Simulation summary

compound, case, theory, remark, result
gas-phase reaction SnCl4 + H2S → SnCl3(SH) + HCl, -, ωB97M(2)//PBE0-D3(BJ), not checked against measurements, ΔrH(298 K) 16.8 kJ mol⁻¹
CuCl + HI → CuI + HCl (gas-phase protonolysis), -, PW6B95-D3(BJ)//ωB97X-D3(BJ), the same calculation in ωB97M-V missed its lab check on transition metals' reaction enthalpies, reaction enthalpy ΔHr (298 K) -45.3 kJ mol⁻¹
insertion MoCl5(g) + SiCl2(g) → Mo(SiCl3)Cl4(g), -, PBE0-D3(BJ)//ωB97X-D3(BJ), the same calculation in ωB97M-V missed its lab check on transition metals' reaction enthalpies, reaction enthalpy ΔHr (298 K) -197.3 kJ mol⁻¹
gas-phase reaction Al(Me-amd)(C2H5)2 → Al(Me-amd) + CH3CH2CH2CH3, "Me-amd: N,N'-dimethylacetamidinate", rev-vdW-DF2//PBE0-D3(BJ), not checked against measurements, "heat of reaction, ΔH, at 298 K 132.9 kJ mol⁻¹"
gas-phase reaction BH2OC(CH3)(CHC(CH3)(O)) → BHOC(CH3)(CHC(CH3)(O)) + H, -, ωB97M-V//PBE0-D3(BJ), not checked against measurements, "heat of reaction, ΔH, at 298 K 245.2 kJ mol⁻¹"
"WOCl4 + H2 → WH(OH)Cl4 (addition, gas phase)", -, ωB97M-V//ωB97X-D3(BJ), not checked against measurements, "reaction enthalpy ΔHr (298 K) 80.9 kJ mol⁻¹; ΔG_rxn (100 °C, 1 bar) 121.8 kJ mol⁻¹; ΔG_rxn (200 °C, 1 bar) 133.4 kJ mol⁻¹; ΔG_rxn (300 °C, 1 bar) 145.2 kJ mol⁻¹; ΔG_rxn (400 °C, 1 bar) 157.1 kJ mol⁻¹"
gas-phase reaction CH3N(CH3)CH2CHCH2 → N(CH3)2 + CH2CHCH2, -, CCSD(T)//PBE0-D3(BJ), not checked against measurements; the program warned about an electronic state, "heat of reaction, ΔH, at 298 K 272.9 kJ mol⁻¹"
gas-phase reaction Al(CH3)2F → Al(CH3)2 + F, -, CCSD(T)//PBE0-D3(BJ), not checked against measurements, "heat of reaction, ΔH, at 298 K 672.9 kJ mol⁻¹"
gas-phase reaction Sb(OtBu)3 → Sb(OH)(OtBu)2 + Me2C=CH2, -, ωB97M(2)//PBE0-D3(BJ), not checked against measurements, ΔrH(298 K) 63.2 kJ mol⁻¹
gas-phase reaction BiF3 + H2O → BiF2(OH) + HF, -, ωB97M-V//PBE0-D3(BJ), not checked against measurements, ΔrH(298 K) 27.5 kJ mol⁻¹; ΔGr at 298 K and 1 bar 26 kJ mol⁻¹; ΔGr at 500 K and 1 bar 25 kJ mol⁻¹; ΔGr at 700 K and 1 bar 24 kJ mol⁻¹
gas-phase reaction Al(CH3CH(CH3)O)(CH3)2 + B(OH)(OSiH3)2 → Al(OB(OSiH3)2)(CH3)2 + CH3CH(CH3)OH, second reactant: a molecular model of boron's hydroxyl; surface modeled: silica, PW6B95-D3(BJ)//ωB97X-D3(BJ), "not checked against measurements; the pair has a much lower bound form, so the molecule may stay on the site instead; the new group bends back onto the metal, which a surface may not allow", reaction enthalpy ΔHr (298 K) -17.9 kJ mol⁻¹
the gas-phase abstraction Ni(dmap)2 + OH → Ni(CH3N(CH3)CHCH(CH3)O)(dmap) + H2O, dmap: 1-dimethylamino-2-propoxide, PW6B95-D3(BJ)//ωB97X-D3(BJ) (ωB97X-V for some structures), the same calculation in ωB97M-V missed its lab check on transition metals' reaction enthalpies; spin-contaminated, reaction enthalpy ΔHr (298 K) -114.2 kJ mol⁻¹
gas-phase reaction Ti(CH3)Cl3 → TiCl3 + CH3, -, rev-vdW-DF2//PBE0-D3(BJ), -, "heat of reaction, ΔH, at 298 K 251.5 kJ mol⁻¹"
gas-phase reaction AlH(CH3)I → AlI + CH4, -, r2SCAN+rVV10//PBE0-D3(BJ), not checked against measurements, "heat of reaction, ΔH, at 298 K 75.1 kJ mol⁻¹"
gas-phase reaction Si(NEtMe)(OMe)3 → Si(NHMe)(OMe)3 + C2H4, -, ωB97M(2)//PBE0-D3(BJ), not checked against measurements, ΔrH(298 K) 80.5 kJ mol⁻¹
gas-phase reaction TiCp2Me2 + H2O → TiCpMe2(OH) + CpH, -, PBE0-D3(BJ), not checked against measurements, ΔrH(298 K) 10.1 kJ mol⁻¹; ΔS of reaction at T = 298 K and p = 1 bar 57 J/(mol K)
gas-phase reaction Nb(NtBu)(NEt2)3 + HF → Nb(NtBu)F(NEt2)2 + HNEt2, -, PBE0-D3(BJ), not checked against measurements, ΔrH(298 K) -94.4 kJ mol⁻¹; ΔS of reaction at T = 298 K and p = 1 bar 52 J/(mol K)
gas-phase reaction Ti(OEt)4 + HF → TiF(OEt)3 + EtOH, -, CCSD(T)//PBE0-D3(BJ), not checked against measurements, ΔrH(298 K) -37.5 kJ mol⁻¹
gas-phase reaction SiI3OCH3 → SiI2OCH3 + I, -, PBE0-D3(BJ), -, "heat of reaction, ΔH, at 298 K 284.0 kJ mol⁻¹; molar reaction entropy at 298 K, 1 bar 143 J/(mol K)"
gas-phase reaction InMe2(iPr) → InHMe2 + propene, -, CCSD(T)//PBE0-D3(BJ), not checked against measurements, ΔrH(298 K) 81.5 kJ mol⁻¹
homogeneous gas reaction in which MoO2Br2 and AlCl3 swap ligands to yield MoO2BrCl and AlBrCl2, -, ωB97M-V//ωB97X-D3(BJ), not checked against measurements, "reaction enthalpy ΔHr (298 K) 5.6 kJ mol⁻¹; ΔG_rxn (100 °C, 1 bar) -0.3 kJ mol⁻¹; ΔG_rxn (200 °C, 1 bar) -2.0 kJ mol⁻¹; ΔG_rxn (300 °C, 1 bar) -3.6 kJ mol⁻¹; ΔG_rxn (400 °C, 1 bar) -5.2 kJ mol⁻¹"
gas-phase reaction V(NEt2)4 + H2O → V(NEt2)3(OH) + HNEt2, -, ωB97M(2)//PBE0-D3(BJ), not checked against measurements, ΔrH(298 K) -29.6 kJ mol⁻¹
gas-phase reaction AlH2(OH) → AlH + H2O, -, ωB97M(2)//PBE0-D3(BJ), not checked against measurements, ΔrH(298 K) 250.2 kJ mol⁻¹
gas-phase reaction Ru(EtCp)(dmpd) + H2O → Ru(EtCp)(OH) + Hdmpd, "dmpd: 2,4-dimethylpentadienyl", ωB97M-V//PBE0-D3(BJ), not checked against measurements, ΔrH(298 K) 184.1 kJ mol⁻¹; ΔGr at 298 K and 1 bar 160 kJ mol⁻¹; ΔGr at 500 K and 1 bar 144 kJ mol⁻¹; ΔGr at 700 K and 1 bar 129 kJ mol⁻¹
gas-phase reaction Sn(acac)2 + H2O → Sn(OH)(acac) + Hacac, acac: acetylacetonato, CCSD(T)//PBE0-D3(BJ), not checked against measurements, ΔrH(298 K) 44.9 kJ mol⁻¹
homogeneous gas reaction in which GaF3 and Si2H6 swap ligands to yield GaHF2 and SiH3SiH2F, -, PBE0-D3(BJ)//ωB97X-D3(BJ), not checked against measurements, reaction enthalpy ΔHr (298 K) -61.0 kJ mol⁻¹
the gas-phase oxidative addition Mo(CO)5 + HI → MoHI(CO)5, -, ωB97M-V//ωB97X-D3(BJ), this method missed its lab check on transition metals' reaction enthalpies, "reaction enthalpy ΔHr (298 K) -115.0 kJ mol⁻¹; ΔG_rxn (100 °C, 1 bar) -62.8 kJ mol⁻¹; ΔG_rxn (200 °C, 1 bar) -48.4 kJ mol⁻¹; ΔG_rxn (300 °C, 1 bar) -34.1 kJ mol⁻¹; ΔG_rxn (400 °C, 1 bar) -19.8 kJ mol⁻¹"
gas-phase reaction Ru(cymene) + Si(NH2)4 → RuH(NHSi(NH2)3)(cymene), second reactant: a molecular model of an amino group; surface modeled: silicon nitride; cymene: p-cymene, r2SCAN-D4//ωB97X-D3(BJ) (ωB97X-V for some structures), "not checked against measurements; the new group bends back onto the metal, which a surface may not allow", reaction enthalpy ΔHr (298 K) -229.8 kJ mol⁻¹
gas-phase reaction InEt3 + HF → InEt2F + C2H6, -, r2SCAN-D4//PBE0-D3(BJ), not checked against measurements, ΔrH(298 K) -138.3 kJ mol⁻¹
gas-phase reaction Si(CH3)3(OCH(CH2N(CH3)2)(CH3)) → Si(CH3)3(OC(CH2)(CH3)) + HN(CH3)2, -, ωB97M-V//PBE0-D3(BJ), not checked against measurements, "heat of reaction, ΔH, at 298 K 61.9 kJ mol⁻¹"
homogeneous gas reaction in which SiF4 and Si2H6 swap ligands to yield SiHF3 and SiH3SiH2F, -, ωB97M-V//ωB97X-D3(BJ), not checked against measurements, "reaction enthalpy ΔHr (298 K) 26.0 kJ mol⁻¹; ΔG_rxn (100 °C, 1 bar) 14.6 kJ mol⁻¹; ΔG_rxn (200 °C, 1 bar) 11.8 kJ mol⁻¹; ΔG_rxn (300 °C, 1 bar) 9.2 kJ mol⁻¹; ΔG_rxn (400 °C, 1 bar) 6.5 kJ mol⁻¹"
gas-phase reaction cyclo[CH(SiH3)CHCHCHCH] → cyclo[C(SiH3)CHCHCHCH] + H, -, ωB97M-V//PBE0-D3(BJ), not checked against measurements, "heat of reaction, ΔH, at 298 K 350.1 kJ mol⁻¹"